Computed values

Calculations on a-In2O3:O_i (at a site where it rests at charge 0 as a peroxide ion, with O bonded to In at 2.20 Å, In at 2.49 Å, In at 2.58 Å, In at 2.65 Å, and O bonded to In at 2.21 Å, In at 2.27 Å, In at 2.31 Å) with DFT-r2SCAN (remark: a learned potential made the glass; not checked against measurements, and a related check on crystals missed; the RPA puts such levels lower in energy; one site in one model) yield a transition level ε(2-/0) measured down from the CBM of -0.04 eV.

Calculations on a Si atom (bonded to 3 O at 1.61 to 1.64 Å and 1 C at 1.87 Å; 3.8 Å from the defect's centre; 1.2 Å into the amorphous SiO2 from the interface at the C face (000-1) of 4H-SiC) at interstitial H (charge +1; at the interface at the C face (000-1) of 4H-SiC) in a stack of SiO2/4H-SiC (polar faces) with r2SCAN ΔSCF on HSE06 geometries (remark: atoms' shifts narrowly missed their lab check; one small model of the interface; the frozen core made Si's shifts 12% too large in test molecules; includes this model's interface dipole) yield a Si 2p core-level shift (CLS) referenced to the average binding energy inside the 4H-SiC with the defect absent of 2.44 eV.

Calculations on the formation of Al(SiF2CH3)(CH3)2 from Al(CH3)3 and SiF2 via gas-phase insertion with ωB97M-V//ωB97X-D3(BJ) yield an enthalpy of reaction at 298 K of -116.0 kJ mol⁻¹, a reaction Gibbs energy Δ_rG at 100 °C and 1 bar of -62.3 kJ mol⁻¹, a reaction Gibbs energy Δ_rG at 200 °C and 1 bar of -47.4 kJ mol⁻¹, a reaction Gibbs energy Δ_rG at 300 °C and 1 bar of -32.6 kJ mol⁻¹ and a reaction Gibbs energy Δ_rG at 400 °C and 1 bar of -18.0 kJ mol⁻¹.

Calculations on the reaction WF6 → WF5* + F* (with one of the surface's OH pulled off it and onto the W in the product's settled form, so that the unit has no bond to the surface) on Cu2O(100) with a bridging OH density of 5.6 nm⁻², as a model of the native oxide on Cu (1.43 nm² cell) with r2SCAN+rVV10 (remark: not checked against measurements; a product has no bond to the surface, and might desorb) yield an E(adsorbed products) − E(separated reactants), with the surface annealed of -0.71 eV.

Calculations on the dissociation of IrOF⁻ into IrO⁻ and F in the gas phase with ωB97M-V//ωB97X-D3(BJ) (remark: not checked against measurements) yield a ΔE_diss(0 K) of 5.73 eV.

With PBEsol on HSE06 geometries, we obtain for a complex of a carbon atom occupying a silicon lattice site and an oxygen atom occupying a nitrogen lattice site in β-Si3N4 (No. 176) (charge -2, spin 1/2, on the N site with 3 Si at a mean 1.74 Å, about C1 symmetry) a sum of C atomic spin populations of 0.63 electrons, a sum of N atomic spin populations of 0.22 electrons, a sum of O atomic spin populations of 0.03 electrons and a sum of Si atomic spin populations of 0.12 electrons.

Calculations on aluminum nitride (AlN) (No. 186) (wurtzite structure, in shear on (10-10) along [0001], other stresses relaxed) with DFT-r2SCAN (remark: past the first instability in r2SCAN; on a coarse k-mesh that may miss the band edges) yield an energy gap E_g at the strain of maximum r2SCAN stress of 3.45 eV.

With LDA on r2SCAN+rVV10 geometries, we obtain for the 180° wall between polar domains on the (10-10) plane of wurtzite Al0.750Gd0.250N (the zigzag inversion boundary IDB*, one random arrangement of 216 sites) (remark: not checked against measurements) a σ_DW of 120 mJ/m² and a mean barrier for sideways motion of the flat domain wall by one step of 416 mJ/m².

With r2SCAN with half a core hole, we obtain for an O atom (of a hydroxyl; neighbours Ga at 1.96 Å (which has 5 O), In at 2.37 Å (5 O), In at 2.40 Å (6 O); H at 0.976 Å; 0.98 Å from the defect) at interstitial H (charge +1; as a hydroxyl; nearest metals Ga at 2.4 Å, In at 2.6 Å, In at 2.7 Å, In at 3.0 Å and Ga at 3.3 Å) in a-InGaZnO (In:Ga:Zn = 2:2:1) (1 eV broadening, energy scale calibrated to ZnO's measured peak) (remark: such values missed their lab check; a learned potential made the glass; includes a lasting rearrangement of the glass) a photon energy of the 5th of 5 absorption maxima at the oxygen K edge of 545.9 eV.

Calculations on a t-HfO2 (100) slab in vacuum (P42/nmc, 8 cation layers) (indexed on a 3.6 × 3.6 × 5.2 Å cell, with 1 × (O replaced by 2 Cl) on each face per 37 Å² cell) with r2SCAN+rVV10 (remark: not checked against measurements; it may have no barrier to the lower form; only metastable) yield a surface stress f_xx (x along the 5.16 Å cell edge, tensile > 0) of 0.28 N/m, a surface stress perpendicular to the 5.16 Å cell edge (tensile positive) of 2.51 N/m and a magnitude of the surface shear stress along the 5.16 Å cell edge of 0.36 N/m.

With DFT-r2SCAN, we obtain for a tin atom occupying an aluminum lattice site in aluminum arsenide (AlAs) (charge +1) a distance of the tin atom from its nominal lattice position of 0.00 Å.

Calculations on a platinum atom occupying a gallium lattice site in CuAu-type InGaAs2 (net spin 1 μB at charge 0 and 0 μB at charge -1) with DFT-HSE06 yield a transition level ε(-/0) measured from the VBM of 0.50 eV and a transition level ε(-/0) measured down from the CBM of 0.13 eV.

With r2SCAN with spin–orbit coupling, we obtain for Sc3SnB (Pm-3m) (r2SCAN structure) a resistivity–mean free path product, constant-λ approximation of 59.5 ×10⁻¹⁶ Ω m².

Calculations on substitutional titanium in Ag with RPBE (remark: the same calculation in PBEsol missed its lab check) yield a triply degenerate eigenvalue of the elastic dipole tensor (> 0 for dilatation of the crystal) of -0.5 eV.

With ωB97M-V//ωB97X-D3(BJ), we obtain for the gas-phase ion-pair formation e⁻ + RhCp(CO)(PF3) → Rh(CO)(PF3)⁺ + Cp⁻ + e⁻ (remark: not checked against measurements) a minimum energy thermochemically required for the reaction at 0 K of 9.56 eV.

Calculations on the reaction AlH(iPr-amd)* → Al(iPr-amd)* + H* on Al/Ni-terminated NiAl(110) (iPr-amd: N,N'-diisopropylacetamidinate) with r2SCAN+rVV10//rev-vdW-DF2 (remark: the same calculation in rev-vdW-DF2 missed its lab check) yield an E_a from the adsorbed reactant of 0.10 eV.

With HSE06-D3//r2SCAN+rVV10, we obtain for SiMe3(NHSiMe3) adsorbed on α-cristobalite SiO2(101) with 2.4 OSiMe3 and 2.4 OH per nm² (coverage 0.61 per nm², intact) (remark: not checked against measurements; one of several forms of this termination) an E_ad (negative values indicate attraction to the surface) of -0.60 eV.

With ωB97M-V/SMD//B3LYP-D4, we obtain for the intermediate in the aqueous cleavage of the Si-O bond of Si(OH)3-OGa(OH)2(H2O) (a cluster model of a silicate of Ga) by OH⁻ (3 further explicit waters, etchant at 1 mol/L, associative path; at this point: adduct) a WBI(Si–O_leaving) of 0.44, an IAO-derived charge of the silicon center of 1.88 e and a q_IAO(leaving O) of -0.84 e.

Calculations on polar orthorhombic (Pca21) HfO2 with Al on 3.12% of the cation sites and F on 1.56% of the anion sites (stress-free, one quasi-random Hf31AlO63F cell) with DFT (LDA) (remark: not checked against measurements) yield a B_H of 230 GPa and an isotropic aggregate shear modulus, (G_V + G_R)/2 of 116 GPa.

With harmonic transition-state theory on RPBE//rev-vdW-DF2, we obtain for the dissociation step H2(a) → 2 H(a) over Mo(110) with a Cp ligand density of 2.3 nm⁻² (1.75 nm² cell) a log10 of the site-normalized backward rate constant in s⁻¹ at unit coverages, 300 °C of 4.7 and a log10 of the reactive sticking coefficient at 300 °C, neglecting site blocking by the layer of -1.0.

With a collision-limit estimate on ωB97M(2)//PBE0-D3(BJ), we obtain for the gas-phase reaction GeCl3(acac) → GeCl2(acac) + Cl (acac: acetylacetonato) (remark: not checked against measurements) an upper-limit estimate of log10(k_∞ / s⁻¹) at T = 200 °C of -20.8, an upper-limit estimate of log10(k_∞ / s⁻¹) at T = 300 °C of -14.2 and an upper-limit estimate of log10(k_∞ / s⁻¹) at T = 400 °C of -9.6.

Calculations on a Zn atom (bonded to 4 O; 3.63 Å from the defect) at an O vacancy (charge 0; the missing O was bonded to 3 Ga; nearest metals Ga at 1.6 Å, Ga at 1.7 Å, Ga at 2.4 Å, Ga at 2.8 Å and Zn at 3.1 Å) in Ga-Zn-O in the amorphous phase (Ga:Zn at. ratio 2:1) with DFT-r2SCAN (remark: such values missed their lab check; a learned potential made the glass; includes a lasting rearrangement of the glass) yield a ⁶⁷Zn quadrupolar coupling constant C_Q of 24.9 MHz and a quadrupole asymmetry parameter η of 0.70.

With HSE06 on r2SCAN geometries, we obtain for Nb-doped InGaZnO4 (R3m, 25% of Zn sites substituted, 3.1×10²¹ cm⁻³) (crystal with Ga and Zn in separate layers, periodic array of neutral dopants, at the undoped r2SCAN lattice, no spin-orbit coupling) (remark: not checked against measurements) a net magnetisation per impurity atom of 2.07 μ_B, a μ(Nb) of 1.52 μ_B and a magnetic moment on the nearest neighbors of Nb of 0.06 μ_B.

With ωB97X-D3(BJ), we obtain for gaseous InCl(OEt) (name: chloro(ethoxo)indium) an In partial atomic charge (Hirshfeld) of 0.54 e, a Cl partial atomic charge (Hirshfeld) of -0.28 e, a partial charge of the coordinated ethoxy group in the Hirshfeld scheme of -0.25 e, a spin population (Hirshfeld) of the indium atom of 0.64, a spin population (Hirshfeld) of the chlorine atom of 0.14 and an OEt Hirshfeld spin population of 0.22.

With r2SCAN+rVV10//rev-vdW-DF2, we obtain for the splitting of surface-bound Al(N(CH3)2) into Al and N(CH3)2 adsorbates on a RuAl(100) slab terminated by a layer of aluminum (remark: the same calculation in rev-vdW-DF2 missed its lab check) an E_a from the adsorbed reactant of 1.13 eV.

With rev-vdW-DF2, we obtain for Ta(CH3)3(NH3)Cl2 adsorbed on (10-11)-oriented ε-TaN terminated by nitrogen atoms (remark: some starts fell apart, so it may be short-lived) a d_min(Ta–N), adsorbate Ta to surface N of 2.22 Å, a shortest Ta-Ta bond length at the adsorbate/surface interface of 2.98 Å, a d_min(C–Ta), adsorbate C to surface Ta of 2.25 Å, a d_min(Cl–Ta), adsorbate Cl to surface Ta of 2.42 Å, a longest Ta-C bond length in the adsorbate of 2.62 Å and an intra-adsorbate Ta–H bond length of 2.08 Å.

With DFT-r2SCAN, we obtain for an O atom (bonded to 2 In and 2 Zn; 3.26 Å from the defect) at an O vacancy (charge +2; the missing O was bonded to 2 In and 2 Zn; nearest metals Zn at 2.3 Å, In at 2.6 Å, Zn at 2.8 Å, In at 2.8 Å and Ga at 3.1 Å) in a-InGaZnO (In:Ga:Zn = 5:1:3) (remark: not checked against measurements; a learned potential made the glass; includes a lasting rearrangement of the glass; without the cell's charged background, about 0.2 eV higher per unit of positive charge; with the core hole its sign may differ) an initial-state oxygen 1s core-electron binding energy minus its mean value in the film without defects of 0.00 eV and a ΔE_B(O 1s, initial state) with respect to the same site in the defect-free cell of -0.11 eV.

With r2SCAN+rVV10, we obtain for a surface Zr atom (bonded to 6 O, and to O of the adsorbate; 1.0 Å below the adsorbate-free surface's top heavy atom; one of 2 alike) beside intact adsorbed acetylacetone (enol) on bare monoclinic-phase ZrO2 (-111) substrate (coverage 0.75 per nm²) (remark: at best metastable, as a reacted form is lower) a smallest bond length d(Zr–O) of 2.11 Å, a d_max(Zr–O) of 2.31 Å and a bond length between surface Zr and adsorbate O of 2.07 Å.

Calculations on SiH3Cl on Co/Si-terminated CoSi2(110) with RPBE//rev-vdW-DF2 (remark: the same calculation in rev-vdW-DF2 missed its lab check; some starts fell apart, so it may be short-lived) yield an adsorption energy, with more negative values meaning stronger binding of 0.16 eV and a reaction energy to form it from the gases SiH4, HCl and H2 of -0.52 eV.

Calculations on an O atom (of a hydroxyl; neighbours Zn at 1.98 Å (which has 5 O), Ga at 2.02 Å (5 O); H at 0.964 Å; 0.96 Å from the defect) at interstitial H (charge -1; as a hydroxyl; nearest metals Zn at 2.5 Å, Ga at 2.5 Å, In at 2.6 Å, Zn at 2.6 Å and Zn at 2.9 Å) in a-InGaZnO (In:Ga:Zn = 1:3:6) with HSE06 ΔSCF on r2SCAN geometries (remark: a learned potential made the glass; metals trap two of the electrons, and in HSE06 such forms are almost never as stable as charge +1; includes a lasting rearrangement of the glass; without the cell's charged background, about 0.2 eV higher per unit of positive charge) yield an O 1s chemical shift in binding energy, referenced to the average of all O sites in the defect-free film of 0.51 eV.

With rev-vdW-DF2, we obtain for the reaction CoHCl* + H* → CoCl* + H2* on Al/Co-terminated CoAl(110) (remark: this method puts whole depositions too far uphill; the program warned about an electronic state) a surface reaction energy ΔE, each adsorbate in its own cell of 1.11 eV.

Calculations on the Al primary knock-on atom (PKA) in aluminum oxide (Al2O3) (corundum structure, bonded to 6 O, 190-atom cell at 0 K, kicked about 3° off the line of one of its bonds, away from that neighbour, 14° from pointing at a bonded neighbour, 61° from the c axis, on a line that passes 0.5 Å from the O atom 1.9 Å ahead, one trajectory after a recoil of 29.7 eV) with HSE06 on r2SCAN geometries (remark: not checked against measurements) yield a maximum potential energy along the trajectory relative to the perfect crystal of 24.02 eV.